zinc-blende GeSi (F-43m), Ni on Ge's site by DD-RSH-CAM (remark: unreliable, as a larger cell changes the relaxation energy greatly; this method missed its lab check on levels) => mean phonon energy Eph for capture of an electron by the 0 charge state 35 meV